the reaction CHC* → CH* + C* on Ni-terminated δ-Ni2Si(100) (axes b < a < c) was studied in rev-vdW-DF2 (remark: not checked against measurements), where its reaction energy E_rxn, non-interacting separate adsorbates equals 0.79 eV.
Within r2SCAN+rVV10//rev-vdW-DF2, the splitting of surface-bound SiH3F into surface-bound SiH2F and one hydrogen adatom on the molybdenum/silicon-terminated (110) face of tetragonal MoSi2 (remark: not checked against measurements) is found to have a reaction energy E_rxn, non-interacting separate adsorbates of 0.08 eV.
Within ωB97M-V//r2SCAN+rVV10, the reaction MoO2Cl* + H2 → MoHO2* + HCl on amorphous MoO3 with 4.1 OH per nm² (a model of molybdenum's native oxide), carrying the product of O-H* + MoO2Cl2 → O-MoO2Cl* + HCl (1.46 nm² supercell) (remark: not checked against measurements; one patch of a glass that a learned potential made; the precursor's own reaction is doubtful) is found to have a reaction energy to the adsorbed products, relative to the separated reactants of 0.75 eV, a reaction energy from the separated reactants to the separated products of 1.06 eV, a reaction energy between isolated reactants and isolated products, surface annealed of 0.89 eV and an E_des of the gaseous product of 0.31 eV.
the dissociation step *SiHN(CH3)2 → *N(CH3)2 + *SiH on the (110) facet of Mo was studied in RPBE//rev-vdW-DF2 (remark: not checked against measurements), where its reaction energy E_rxn, non-interacting separate adsorbates equals 0.10 eV.
HCOOH* → COOH* + H* on ethylbenzene-precovered Ru(0001) (1.3 molecules/nm²) (1.59 nm² cell, PhEt: ethylbenzene) was studied in rev-vdW-DF2 (remark: not checked against measurements), where its reaction energy E_rxn, non-interacting separate adsorbates equals -1.09 eV.
the surface step NH3* + Cl* ⟶ NH2* + HCl* on Al3Ti(110) terminated by Al was studied in optB88-vdW//rev-vdW-DF2 (remark: not checked against measurements), where its reaction energy E_rxn, non-interacting separate adsorbates equals 0.93 eV.
Within rev-vdW-DF2//r2SCAN+rVV10, the reaction [C4H9S]* + MoCl5 → Cl* + [C4H9S]MoCl4 at a full inhibitor layer of butanethiol (bound by BuSH + OH* → C4H9S* + H2O; 5.7 per nm²), less one molecule per cell, on native oxide of Co metal (wurtzite CoO(0001) model, 5.7 bridging OH groups per nm²) (1.40 nm² supercell) (remark: not checked against measurements; in the adsorbed product the ligand only bridges to the surface; its electronic state is in doubt; other bonds change too; this method nearly closes the oxide's gap) is found to have a reaction energy to the adsorbed products, relative to the separated reactants of -0.95 eV.
Within r2SCAN+rVV10//rev-vdW-DF2, the reaction Cu(cod)* → Cu* + cod* on Al-terminated θ-CuAl2(001) (cod: 1,5-cyclooctadiene) (remark: this method puts whole depositions too far uphill; the surface itself rearranges) is found to have a reaction energy E_rxn, non-interacting separate adsorbates of 0.16 eV.
dissociation of adsorbed CH3OH into CH2OH* and H* on Si-terminated NbSi2(10-12) was studied in r2SCAN+rVV10//rev-vdW-DF2 (remark: not checked against measurements), where its reaction energy E_rxn, non-interacting separate adsorbates equals -0.48 eV.
The reaction [C2H2N3]* + Mo(CO)6 → [C2H2N3]Mo(CO)5* + CO at a full inhibitor layer of 1,2,4-triazole (bound by triazole + OH* → C2H2N3* + H2O; 2.7 per nm²), less one molecule per cell, on a-Al2O3 with an OH site density of 7.2 sites/nm² (1.11 nm² supercell) was studied in HSE06-D3(BJ)//r2SCAN+rVV10 (remark: not checked against measurements; one patch of a glass that a learned potential made; the separated products may be too high; the slab has a lower form), where its reaction energy from the separated reactants to the separated products equals 0.12 eV.
The reaction thiophene → C4H3S* + H* (by C-H scission, with the H going to the surface's N) on bare TiN(100) (1.16 nm² cell) was studied in rev-vdW-DF2//r2SCAN+rVV10 (remark: not checked against measurements; its electronic state is in doubt), where its reaction energy to the adsorbed products, relative to the separated reactants equals 0.28 eV.
The reaction Si-C + H2O → Si-OH + H-C of one molecule with one Si-C bond in amorphous SiBCN containing 8 atomic percent hydrogen (modeled as Si28B24N54C8H10) (one site chosen for a low TS energy: bond length 1.82 Å, Si under attack bound to 3 N and 1 C, departing C bound to 1 B and 2 Si at 106° and 133° from the bond) was studied in rev-vdW-DF2 on r2SCAN+rVV10 geometries (remark: the same calculation in r2SCAN+rVV10 missed its lab check on reaction energies; the glass is a bond-switching model; other bonds change too; this glass's gap and easiest reactions may be those of defects; the attacked bond doesn't fully break; counted from a lower form of the glass), where its energy of the product minus that of the free molecule plus the empty glass equals -0.81 eV.
Within rev-vdW-DF2, the reaction CH3OH* → CH2OH* + H* on Pt(111) (remark: not checked against measurements) is found to have a reaction energy E_rxn, non-interacting separate adsorbates of -0.27 eV.
Within optB88-vdW//rev-vdW-DF2, the reaction WCl6* → WCl5* + Cl* on W(110) (remark: this method puts whole depositions too far uphill) is found to have a reaction energy E_rxn, non-interacting separate adsorbates of -3.73 eV.
Within RPBE//rev-vdW-DF2, the reaction H2* → 2 H* on Al/Ni-terminated NiAl(110) precovered with 8.5 Cl per nm² (surface cell area 0.94 nm²) (remark: not checked against measurements) is found to have a reaction energy E_rxn, non-interacting separate adsorbates of 0.78 eV.
The reaction Al-N + H2O → Al-OH + H-N of one molecule with one Al-N bond in Al3O3N in non-crystalline form (minimum over the sampled bonds of this type) was studied in PBE0-D3(BJ) on r2SCAN+rVV10 geometries (remark: the same calculation in r2SCAN+rVV10 missed its lab check on reaction energies; a learned potential made the glass; the search is unsure in glasses with a metal; the attacked bond doesn't fully break), where its energy of the product minus that of the free molecule plus the empty glass equals -1.19 eV.
the reaction Al(CH3CH(CH2)CH3)2(CH3CH(CH3)O)* → Al(CH3CH(CH2)CH3)(CH3CH(CH3)O)* + CH3CH(CH2)CH3* on Al-terminated γ-TiAl(110) was studied in optB88-vdW//rev-vdW-DF2 (remark: this method puts whole depositions too far uphill), where its reaction energy E_rxn, non-interacting separate adsorbates equals -0.13 eV.
Within rev-vdW-DF2, the reaction AlClI2* → AlI2* + Cl* on Al/Rh-terminated RhAl(110) (remark: this method puts whole depositions too far uphill; a pose with a barely broken bond is lower) is found to have a reaction energy E_rxn, non-interacting separate adsorbates of 0.05 eV.
The reaction OH* + EtOH → OEt* + H2O (EtOH = ethanol) on a-TiO2 with an OH site density of 4.1 sites/nm² (1.46 nm² supercell) was studied in rev-vdW-DF2//r2SCAN+rVV10 (remark: not checked against measurements; one patch of a glass that a learned potential made), where its reaction energy to the adsorbed products, relative to the separated reactants equals -0.66 eV, its reaction energy from the separated reactants to the separated products equals -0.02 eV and its E_des of the gaseous product equals 0.64 eV.
the reaction CCCCC* → CCC* + C2* on Si-terminated tetragonal WSi2(112) was studied in optB88-vdW//rev-vdW-DF2 (remark: not checked against measurements; the surface itself rearranges), where its reaction energy E_rxn, non-interacting separate adsorbates equals 0.81 eV.
Within rev-vdW-DF2//r2SCAN+rVV10, the reaction O-H* + Hf(MeCp)2Me(OMe) → O-Hf(MeCp)2(OMe)* + CH4 (Hf(MeCp)2Me(OMe) = methoxo(methyl)bis(methylcyclopentadienyl)hafnium) at a full inhibitor layer of bis(dimethylamino)dimethylsilane (bound by SiMe2(NMe2)2 + H* → SiC4H12N* + C2H7N; 1.7 per nm²) on a-HfO2 with an OH site density of 6.7 sites/nm² (1.19 nm² supercell) (remark: not checked against measurements; a surface atom is drawn up, over an unknown barrier; one patch of a glass that a learned potential made) is found to have a reaction energy to the adsorbed products, relative to the separated reactants of -0.82 eV.
decomposition of chemisorbed OH into hydrogen and oxygen adatoms on Rh(111) pre-covered with 9.9 oxygen atoms per nm² (surface cell area 1.01 nm²) was studied in rev-vdW-DF2 (remark: not checked against measurements; the layer rearranges into a higher form than its reference, and a lower one may exist; the search may have missed a lower arrangement of the layer; the products may have a lower form, or attract), where its reaction energy E_rxn, non-interacting separate adsorbates equals 0.74 eV.
the reaction CHC* → CH* + C* on Al/Sc-terminated Al3Sc(111) precovered with 13.8 Al per nm² (surface cell area 1.16 nm²) was studied in optB88-vdW//rev-vdW-DF2 (remark: not checked against measurements), where its reaction energy E_rxn, non-interacting separate adsorbates equals -1.03 eV.
The reaction RuO4 → RuO4 (which only trades O with the surface, and is left with no bond to it) on amorphous WO3 with 4.1 OH per nm² (a model of tungsten's native oxide) (1.46 nm² cell) was studied in r2SCAN+rVV10 (remark: not checked against measurements; a product has no bond to the surface, and might desorb; one patch of a glass that a learned potential made), where its reaction energy to the adsorbed products, relative to the separated reactants equals -0.60 eV.